Compound & Space group & Method & Lightness in the CIE L*a*b* color space & CIELAB a* (+ red, − green) & CIELAB b* & C* (CIELAB color) \\
\hline
Ta3TiC4 & Pm-3m, #221 & r2SCAN & 69 & 9 & 13 & 15 \\
Ni2ScTh2 & P4/mbm, #127 & r2SCAN & 81 & 1 & 4 & 4 \\
Ni4GaAl & C2/m & r2SCAN & 78 & 2 & 10 & 10 \\
WTi3 & Cmcm, #63 & r2SCAN & 75 & 4 & 2 & 4 \\
BiPtSr2N & P4/mmm, #123 & r²SCAN+rVV10 & 76 & -3 & 1 & 3 \\
MgPt2Cu & I4/mmm & r2SCAN & 79 & 4 & 1 & 4 \\
ZnPtVTi & F-43m, #216 & r2SCAN & 82 & -1 & 3 & 3 \\
GaPd2Ba2 & C2/c, #15 & r2SCAN & 77 & 3 & 7 & 7 \\
MgNiCuZn & F-43m & r2SCAN & 77 & 1 & 1 & 2 \\
Ag2Mg9Sr3 & Immm, #71 & r2SCAN & 89 & 0.00 & 6 & 6 \\
Cu2BiTe2 & P6_3/mmc, #194 & r²SCAN+rVV10 & 82 & 1 & -3 & 3 \\
Cu3RhMg4 & P4/mmm, #123 & r2SCAN & 84 & -1 & 0.00 & 1 \\
L12 InPt3 & - & r2SCAN & 86 & -5 & 7 & 8 \\
In3ScLa2 & P4/mmm, #123 & r2SCAN & 80 & -1 & 3 & 3 \\
Sn4Cu3PtCa2 & P-4m2, #115 & r2SCAN & 78 & 11 & 8 & 14 \\
Ba3Ga2GeSi & Imm2 & r2SCAN & 70 & 1 & -3 & 3 \\